First-principles data

InGaZnO₄ in a low-density amorphous state at 5.24 g/cm³, Zn atom (bonded to 4 O at 1.90 to 2.22 Å), defect-free, quenched sample 7; DFT-r2SCAN (remark: such values missed their lab check; a learned potential made the glass); electric quadrupole interaction constant C_Q(⁶⁷Zn): 30.2 MHz; asymmetry parameter η of the electric field gradient tensor: 0.41